At the DFT (LDA) level, monoclinic In3Ga2As5 (Cm) (-1% equibiaxial strain in (100)) shows an energy relative to the unstrained cell of 1.959 meV/atom and a mean in-plane stress, positive in tension of -1.248 GPa.
At the SevenNet-l3i5 (machine-learned potential) level, trigonal SnSi5C6 (P3m1) (+3% [11-20] uniaxial strain, lateral dimensions fixed) shows an energy relative to the unstrained cell of 11.78 meV/atom and a uniaxial stress, positive in tension of 10.85 GPa.
At the MACE-MPA-0 (machine-learned potential) level, monoclinic CaHfPd4P4 (C2/m) (under uniaxial strain of -2% in the [010] direction) shows an energy relative to the unstrained cell of 2.199 meV/atom and a uniaxial stress, positive in tension of -2.114 GPa.
According to MACE-MPA-0 (machine-learned potential), tetragonal Ba2La2MnO6 (I4/mmm) (under uniaxial strain of -1.5% in the [110] direction) has an energy relative to the unstrained cell of 1.327 meV/atom and a uniaxial stress, positive in tension of -1.624 GPa.
According to PET-MAD-S 1.6 (machine-learned potential), orthorhombic Ca2PbSn5 (Pmmm) (shear strain of +1.5% between the [100] and [001] directions) has an energy relative to the unstrained cell of 0.364 meV/atom and a shear stress of 0.248 GPa.
At the SevenNet-0+D3(BJ) (machine-learned potential) level, monoclinic In2Ga2PSbAs2 (C2) (under uniaxial strain of +1.5% in the [010] direction) shows an energy relative to the unstrained cell of 0.811 meV/atom and a uniaxial stress, positive in tension of 0.679 GPa.
At the DFT-PBEsol level, orthorhombic Si4CGe3 (Amm2) (under uniaxial strain of +0.8% in the [010] direction) shows an energy relative to the unstrained cell of 0.587 meV/atom and a uniaxial stress, positive in tension of 1.272 GPa.
According to PET-MAD-S 1.6 (machine-learned potential), cubic iridium ditelluride (IrTe2) (Pa-3) (under uniaxial strain of -1.5% in the [111] direction) has an energy relative to the unstrained cell of 2.205 meV/atom and a uniaxial stress, positive in tension of -2.003 GPa.
At the DFT-PBE level, orthorhombic Mg3ZnO4 (Cmmm) (-1.2% equibiaxial strain in (001)) shows an energy relative to the unstrained cell of 3.050 meV/atom and a mean in-plane stress, positive in tension of -4.239 GPa.
According to PET-OMAD-S (machine-learned potential), β-cesium chloride (under uniaxial strain of +2% in the [110] direction) has an energy relative to the unstrained cell of 0.579 meV/atom and a uniaxial stress, positive in tension of 0.235 GPa.
At the PET-OMAD-S+D3(BJ) (machine-learned potential) level, monoclinic AlIn3N4 (Cm) (-0.75% equibiaxial strain in (010)) shows an energy relative to the unstrained cell of 1.285 meV/atom and a mean in-plane stress, positive in tension of -1.960 GPa.
According to PET-OMAD-S (machine-learned potential), monoclinic Ru3Sb4 (C2/m) (under uniaxial strain of +2.25% in the [010] direction) has an energy relative to the unstrained cell of 3.323 meV/atom and a uniaxial stress, positive in tension of 2.606 GPa.
At the SevenNet-0 (machine-learned potential) level, monoclinic FeOsBi2I2 (P2/m) (-1.5% equibiaxial strain in (100)) shows an energy relative to the unstrained cell of 1.187 meV/atom and a mean in-plane stress, positive in tension of -0.475 GPa.
At the MACE-MPA-0 (machine-learned potential) level, monoclinic CoPdNi2Si8 (Cm) (+1.6% (010) biaxial strain, out-of-plane dimension fixed) shows an energy relative to the unstrained cell of 7.313 meV/atom and a mean in-plane stress, positive in tension of 5.019 GPa.
According to PET-OMAD-S (machine-learned potential), fcc gold (+1.6% equibiaxial strain in (001)) has an energy relative to the unstrained cell of 1.402 meV/atom and a mean in-plane stress, positive in tension of 0.855 GPa.
At the SevenNet-l3i5 (machine-learned potential) level, monoclinic lithium metaborate (LiBO2) (P2_1/c) (under uniaxial strain of -1.5% in the [001] direction) (remark: doubtful: it relaxed to a cell whose proportions differ from the given one's by over 8%) shows an energy relative to the unstrained cell of 0.293 meV/atom and a uniaxial stress, positive in tension of -0.624 GPa.
According to PBE+D3(BJ), Pt2SSe3 (P3m1) (-1.2% uniaxial strain along [11-20]) has an energy relative to the unstrained cell of 1.178 meV/atom and a uniaxial stress, positive in tension of -1.653 GPa.
At the SevenNet-l3i5 (machine-learned potential) level, a sheet of SnCuO2 (uniaxial strain of +1.5% in the sheet plane, transverse to the shortest primitive vector) shows an energy relative to the unstrained cell of 1.170 meV/atom and a uniaxial stress, positive in tension of 0.673 N/m.
According to DFT-PBE, tetragonal BaFe2PbO6 (P4/mmm) (-2.4% equibiaxial strain in (001)) (remark: doubtful) has an energy relative to the unstrained cell of 10.98 meV/atom.
According to PET-OMAD-S (machine-learned potential), NaZn2Al2 (I4/mmm) (+1.2% shear strain between [001] and [110]) has an energy relative to the unstrained cell of 0.233 meV/atom and a shear stress of 0.327 GPa.
According to DFT (LDA), monoclinic Y2ScInN4 (C2/m) (+2% (100) biaxial strain, out-of-plane dimension fixed) has an energy relative to the unstrained cell of 14.42 meV/atom and a mean in-plane stress, positive in tension of 8.671 GPa.
At the PET-OMAD-S (machine-learned potential) level, β-cristobalite silica (Fd-3m) (under uniaxial strain of -2.4% in the [001] direction) shows an energy relative to the unstrained cell of 2.338 meV/atom and a uniaxial stress, positive in tension of -1.757 GPa.
At the DFT-PBEsol level, rutile tungsten dioxide (+1.2% equibiaxial strain in (001)) shows an energy relative to the unstrained cell of 6.553 meV/atom and a mean in-plane stress, positive in tension of 8.207 GPa.
According to MACE-MPA-0 (machine-learned potential), trigonal MnZnO2 (P3m1) (under uniaxial strain of -0.8% in the [1-100] direction) (remark: not the ground state) has an energy relative to the unstrained cell of 0.225 meV/atom and a uniaxial stress, positive in tension of -0.677 GPa.
At the PET-OMat-S (machine-learned potential) level, hexagonal Sc4GeAlC2 (P-6m2) (under uniaxial strain of -3% in the [0001] direction) shows an energy relative to the unstrained cell of 8.870 meV/atom and a uniaxial stress, positive in tension of -5.244 GPa.
At the DFT-PBE level, monoclinic Ti2HfO5 (Cm) (-1.2% equibiaxial strain in (001)) (remark: doubtful: it includes the strain energy of another functional's geometry) shows an energy relative to the unstrained cell of 11.14 meV/atom.
At the DFT (LDA) level, trigonal Bi6Te5Se (P3m1) (under uniaxial strain of +2% in the [1-100] direction) shows an energy relative to the unstrained cell of 2.202 meV/atom and a uniaxial stress, positive in tension of 1.102 GPa.
At the PET-MAD-S 1.6 (machine-learned potential) level, tetragonal Cu15Al4 (P4/mmm) (-3% (001) biaxial strain, out-of-plane dimension fixed) shows an energy relative to the unstrained cell of 20.14 meV/atom and a mean in-plane stress, positive in tension of -9.377 GPa.
At the MEAM (force field) level, Fe3Co2 (Fmmm) (+2% biaxial strain in the (100) plane, other dimensions held) shows an energy relative to the unstrained cell of 11.15 meV/atom and a mean in-plane stress, positive in tension of 7.430 GPa.
At the DFT-PBEsol level, Y3AlO6 (Cm) (-2.4% biaxial strain in the (001) plane) shows an energy relative to the unstrained cell of 10.72 meV/atom and a mean in-plane stress, positive in tension of -5.106 GPa.
At the PET-MAD-S 1.6 (machine-learned potential) level, orthorhombic Nb8C3N5 (Pmmm) (+1% equibiaxial strain in (001)) shows an energy relative to the unstrained cell of 2.825 meV/atom and a mean in-plane stress, positive in tension of 3.965 GPa.
At the DFT-PBEsol level, K2NiF4-type barium orthostannate (+3% (001) biaxial strain, out-of-plane dimension fixed) shows an energy relative to the unstrained cell of 19.51 meV/atom and a mean in-plane stress, positive in tension of 6.082 GPa.